First-principles data

OFR2 gives hafnium replacing niobium (site 1 of 2) in NbSe2 (P63/mmc) (1 in every 12 substituted) (remark: doubtful: it includes the strain energy of another functional's geometry) a substitutional energy of -1.19 eV.

r2SCAN+D3(BJ) gives fluorine replacing oxygen in PNO (Cc) (1 in every 12 substituted) a substitutional energy of 2.08 eV.

PET-OMat-S+D3(BJ) (machine-learned potential) gives hafnium replacing lanthanum in Ba2LaRuO6 (P-1) (1 in every 4 substituted) (remark: not the ground state) a substitutional energy of -1.38 eV.

TM gives W substituting for V (site 1 of 2) in Ta2NbV2N5 (P3m1) (1 in 8) (remark: doubtful: it includes the strain energy of another functional's geometry) a substitutional energy of 1.44 eV.

DFT-PBEsol predicts that phosphorus replacing sulfur (site 3 of 4) in WSnS4 (P-3m1) (1 in every 24 substituted) (remark: doubtful: it includes the strain energy of another functional's geometry) has a substitutional energy of 1.51 eV.

DFT-PBEsol gives calcium replacing sodium in NaLiBa2H6 (P4/mmm) (1 in every 4 substituted) a substitutional energy of 0.08 eV.

DFT-HSE06 gives gallium replacing thallium in YbPdTl (P31m) (1 in every 9 substituted) a substitutional energy of -0.29 eV.

MS1 predicts that magnesium replacing indium (site 1 of 3) in Pt3In2 (P63/mmc) (1 in every 16 substituted) (remark: doubtful: it includes the strain energy of another functional's geometry) has a substitutional energy of -0.37 eV.

DFT-HSE06 predicts that nitrogen replacing carbon (site 1 of 2) in Ti5C4O (R-3m) (1 in every 16 substituted) has a substitutional energy of -1.41 eV.

DFT-PBEsol predicts that bismuth replacing tellurium in Cs2PdSeTe (Cm) (1 in every 7 substituted) has a substitutional energy of 1.59 eV.

PET-OMAD-S+D3(BJ) (machine-learned potential) predicts that mercury replacing gallium in chalcopyrite AgGaTe2 (1 in every 8 substituted) has a substitutional energy of 0.76 eV.

DFT-r2SCAN predicts that hydrogen replacing oxygen in double perovskite Sr2AlTaO6 (1 in every 24 substituted) has a substitutional energy of 6.39 eV.

MACE-MPA-0 (machine-learned potential) gives carbon replacing nitrogen (next to 3 Hf, 2 N and 3 Ti) in HfZrTiN3 (P-6m2) (1 in every 24 substituted) a substitutional energy of 1.64 eV.

optB88-vdW gives Pt substituting for Au (9-fold site) in BaAu3Si (I4mm) (1 in 15) (remark: doubtful: it includes the strain energy of another functional's geometry) a substitutional energy of -0.26 eV.

DFT-HSE06 gives manganese replacing hafnium in ordered HfGa0.5Al1.5 (R-3m) (1 in every 8 substituted) a substitutional energy of 1.53 eV.

DFT-HSE06 gives chlorine replacing selenium in a sheet of TeSe2 (1 in every 24 substituted) (remark: doubtful: it includes the strain energy of another functional's geometry) a substitutional energy of -0.09 eV.

DFT-r2SCAN gives Pb substituting for Sn (6-fold site) in GdV6Sn6 (P6/mmm) (1 in 18) a substitutional energy of 0.77 eV.

DFT-PBEsol predicts that platinum replacing cobalt in Zr5CoPb3 (P63/mcm) (1 in every 4 substituted) has a substitutional energy of -1.07 eV.

PET-OMAD-S (machine-learned potential) gives silver replacing zinc in MgZnGa (P-6m2) (1 in every 12 substituted) (remark: doubtful: the cell's symmetry or starting geometry may have kept it from a lower structure) a substitutional energy of -0.31 eV.

DFT-HSE06 gives Y substituting for Pt in A15 Nb3Pt (Pm-3n) (1 in 8) a substitutional energy of 4.15 eV.

DFT-PBEsol predicts that lead replacing magnesium in Ca2MgPt4Al3 (P-4m2) (1 in every 4 substituted) (remark: doubtful: it relaxed to a cell whose proportions differ from the given one's by over 8%) has a substitutional energy of 1.36 eV.

r2SCAN+rVV10 gives Tl substituting for Si in hexagonal WSi2 (P6222) (1 in 18) a substitutional energy of 3.58 eV.

DFT-r2SCAN predicts that yttrium replacing titanium (site 3 of 3) in Ba2Ti6O13 (C2/m) (1 in every 12 substituted) has a substitutional energy of -0.76 eV.

DFT-r2SCAN predicts that bismuth replacing tellurium (site 1 of 5) in MgCd2ZnTe4 (C2) (1 in every 16 substituted) has a substitutional energy of 2.36 eV.